{"formula": "WRuO₄", "sg": "Cmmm, #65", "xc": "PBE", "formation energy per atom [eV per atom]": -1.53}